Calculations on an O atom (neighbours Ga at 1.82 Å (which has 4 O), Ga at 1.85 Å (4 O), In at 2.07 Å (5 O); 2.33 Å from the defect) at an O vacancy (charge +2; the missing O was bonded to 2 In, 1 Ga and 1 Zn; nearest metals Ga at 2.0 Å, In at 2.1 Å, In at 2.5 Å, Zn at 2.6 Å and Zn at 3.2 Å) in amorphous phase of In-Ga-Zn-O with 4:2:3 cation stoichiometry (1 eV broadening, energy scale calibrated to ZnO's measured peak) with LAK with a full core hole on r2SCAN geometries (remark: such values missed their lab check; a learned potential made the glass) yield a rising-edge energy at 0.25 Mb in the O K-edge absorption spectrum of 532.43 eV, an absorption-weighted mean photon energy ⟨E⟩ at the O K edge from 528 to 548 eV of 538.98 eV and an energy position E_max of the only O K-edge XAS maximum of 535.0 eV. Calculations on an O atom (neighbours In at 2.07 Å (which has 6 O), Zn at 2.15 Å (5 O), In at 2.23 Å (6 O), In at 2.34 Å (6 O)) in amorphous phase of In-Ga-Zn-O with 5:1:3 cation stoichiometry (defect-free, quenched sample 2, 1 eV broadening, energy scale calibrated to ZnO's measured peak) with LAK with a full core hole on r2SCAN geometries (remark: such values missed their lab check; a learned potential made the glass) yield a rising-edge energy at 0.25 Mb in the O K-edge absorption spectrum of 531.15 eV, an absorption-weighted mean photon energy ⟨E⟩ at the O K edge from 528 to 548 eV of 537.93 eV, a photon energy of the 1st of 2 absorption maxima at the oxygen K edge of 532.6 eV and an O K-edge XAS peak position (peak 2 of 2) of 538.7 eV. Calculations on an O atom (neighbours Ga at 1.89 Å (which has 4 O), Ga at 1.92 Å (4 O), In at 2.20 Å (5 O), Zn at 2.20 Å (5 O); 2.54 Å from the defect) at an O vacancy (charge +2; the missing O was bonded to 3 In and 1 Ga; nearest metals Ga at 2.2 Å, In at 2.2 Å, In at 2.3 Å, In at 2.6 Å and Ga at 3.4 Å) in amorphous InGaZnO4 (1 eV broadening, energy scale calibrated to ZnO's measured peak) with r2SCAN with a full core hole (remark: such values missed their lab check; a learned potential made the glass) yield a rising-edge energy at 0.25 Mb in the O K-edge absorption spectrum of 532.51 eV, an absorption-weighted mean photon energy ⟨E⟩ at the O K edge from 528 to 548 eV of 538.81 eV, a photon energy of the 1st of 4 absorption maxima at the oxygen K edge of 533.9 eV, an O K-edge XAS peak position (peak 2 of 4) of 536.8 eV, an energy position of peak 3 of 4 in the O K-edge absorption spectrum of 539.3 eV and a location of the 4th of 4 maxima in the O K-edge absorption cross-section of 545.0 eV. Calculations on an O atom (neighbours Zn at 1.94 Å (which has 4 O), In at 2.13 Å (6 O), In at 2.14 Å (6 O), Zn at 2.18 Å (5 O)) in amorphous indium zinc oxide with an atomic In:Zn ratio of 1:1 (defect-free, quenched sample 2, 1 eV broadening, energy scale calibrated to ZnO's measured peak) with r2SCAN with a full core hole (remark: such values missed their lab check; a learned potential made the glass) yield a rising-edge energy at 0.25 Mb in the O K-edge absorption spectrum of 531.41 eV, an absorption-weighted mean photon energy ⟨E⟩ at the O K edge from 528 to 548 eV of 538.23 eV, a photon energy of the 1st of 2 absorption maxima at the oxygen K edge of 533.0 eV and an O K-edge XAS peak position (peak 2 of 2) of 538.2 eV. With r2SCAN with half a core hole, we obtain for an O atom (neighbours Ga at 1.92 Å (which has 4 O), In at 2.11 Å (5 O), In at 2.25 Å (6 O), In at 2.45 Å (5 O)) in amorphous phase of In-Ga-Zn-O with 2:1:1 cation stoichiometry (defect-free, quenched sample 3, 1 eV broadening, energy scale calibrated to ZnO's measured peak) (remark: such values missed their lab check; a learned potential made the glass) a rising-edge energy at 0.25 Mb in the O K-edge absorption spectrum of 531.95 eV, an absorption-weighted mean photon energy ⟨E⟩ at the O K edge from 528 to 548 eV of 538.46 eV, a photon energy of the 1st of 4 absorption maxima at the oxygen K edge of 534.6 eV, an O K-edge XAS peak position (peak 2 of 4) of 537.1 eV, an energy position of peak 3 of 4 in the O K-edge absorption spectrum of 539.3 eV and a location of the 4th of 4 maxima in the O K-edge absorption cross-section of 541.3 eV. Calculations on an O atom (neighbours Ga at 1.82 Å (which has 4 O), Ga at 1.88 Å (5 O), Ga at 1.97 Å (6 O)) in Ga₂O₃ (amorphous) (defect-free, quenched sample 2, 1 eV broadening, energy scale calibrated to ZnO's measured peak) with LAK with a full core hole on r2SCAN geometries (remark: such values missed their lab check; a learned potential made the glass) yield a rising-edge energy at 0.25 Mb in the O K-edge absorption spectrum of 532.71 eV, an absorption-weighted mean photon energy ⟨E⟩ at the O K edge from 528 to 548 eV of 538.79 eV, a photon energy of the 1st of 2 absorption maxima at the oxygen K edge of 534.8 eV and an O K-edge XAS peak position (peak 2 of 2) of 539.1 eV. With r2SCAN with a full core hole, we obtain for a random O atom in amorphous phase of In-Ga-Zn-O with 1:2:1 cation stoichiometry (defect-free) (remark: such values missed their lab check; a learned potential made the glass) an O K-edge XAS onset energy averaged over the 4 sites coordinated by 2 In, 1 Ga and 1 Zn (at a cross section of 0.25 Mb, broadened by 1 eV, aligned to the experimental ZnO peak) of 532.24 eV, a photon energy at which the O K-edge cross-section first reaches 0.25 Mb, averaged over the 5 sites bonded to 1 In and 2 Ga (1 eV broadening, calibrated to the measured ZnO peak) of 532.52 eV, an O K-edge XAS onset energy averaged over the 3 sites coordinated by 1 In, 2 Ga and 1 Zn (at a cross section of 0.25 Mb, broadened by 1 eV, aligned to the experimental ZnO peak) of 532.84 eV, an O K-edge XAS onset energy averaged over the 3 sites coordinated by 1 In, 1 Ga and 1 Zn (at a cross section of 0.25 Mb, broadened by 1 eV, aligned to the experimental ZnO peak) of 531.90 eV, a centroid of the O K-edge X-ray absorption spectrum between 528 and 548 eV, broadened by 1 eV, aligned to the experimental peak of ZnO and averaged over 32 sites of 538.60 eV and an O K-edge XANES centroid energy (min. of 32 sites, range 528–548 eV, broadening 1 eV, calibrated to the expt. ZnO peak) of 538.06 eV. Calculations on an O atom (neighbours Zn at 1.91 Å (which has 4 O), Zn at 1.91 Å (4 O), Zn at 1.94 Å (4 O), Zn at 2.05 Å (5 O)) in amorphous indium zinc oxide with an atomic In:Zn ratio of 1:3 (defect-free, quenched sample 4, 1 eV broadening, energy scale calibrated to ZnO's measured peak) with LAK with a full core hole on r2SCAN geometries (remark: such values missed their lab check; a learned potential made the glass) yield a rising-edge energy at 0.25 Mb in the O K-edge absorption spectrum of 532.42 eV, an absorption-weighted mean photon energy ⟨E⟩ at the O K edge from 528 to 548 eV of 538.73 eV, a photon energy of the 1st of 3 absorption maxima at the oxygen K edge of 534.6 eV, an O K-edge XAS peak position (peak 2 of 3) of 536.4 eV and an energy position of peak 3 of 3 in the O K-edge absorption spectrum of 543.1 eV.